Calculated properties

amorphous Ta51Hf49 oxide; r²SCAN with HSE06's shift (remark: a learned potential made the glass); theoretical Tauc gap: 4.746 eV; refractive index at 633 nm: 2.121
amorphous Ti–Al–Zr–O (13.7 at.% Ti, 11.3 at.% Al, 10.2 at.% Zr and 64.8 at.% O); r²SCAN with HSE06's shift (remark: a learned potential made the glass); theoretical Tauc gap: 4.241 eV; refractive index at 633 nm: 2.134
amorphous Zr–Nb–Hf–O (15.3 at.% Zr, 12.5 at.% Nb, 3.4 at.% Hf and 68.8 at.% O); r²SCAN with HSE06's shift (remark: a learned potential made the glass); theoretical Tauc gap: 4.421 eV; refractive index at 633 nm: 2.165
amorphous Al–Zr–Sc–O–N (22 at.% Al, 9.8 at.% Zr, 9 at.% Sc, 45.6 at.% O and 13.6 at.% N); r²SCAN with HSE06's shift (remark: a learned potential made the glass); theoretical Tauc gap: 4.006 eV; refractive index at 633 nm: 2.058